| Formula | Symmetry | Method | Result |
|---|---|---|---|
| Ag3Zn4F12 | Im-3, no. 204 | r²SCAN | plasma frequency 0.39 eV; rms Fermi velocity 0.25 ×10⁵ m/s; resistivity times mean free path 91.6 ×10⁻¹⁶ Ω m²; spin polarisation of current -100 % |
| KY(SeO4)2 | C2/m | r2SCAN with spin–orbit coupling | valence spin splitting 0.00 meV; valence spin splitting coefficient α 0.00 eV Å; conduction spin splitting 0.00 meV; conduction spin splitting coefficient α 0.00 eV Å |